S4 Se2 Sn3, neutral sulfur-on-selenium antisite defect in a sheet, calculated in a cell of 36 atoms by MS-PBEl (remark: doubtful) => electron affinity 4.9 eV
Mg1 Mo1 O6 Te1, 2D slab by HSE06 => electron affinity 4.5 eV
ScBi2AlO6 in P21/c, (010) surface, 5.6 Å film by HISS => electron affinity 2.6 eV
Au1 O2 Y1 in P6₃/mmc, (10-10) slab, 6.1 Å thick by PBEsol => electron affinity 2.8 eV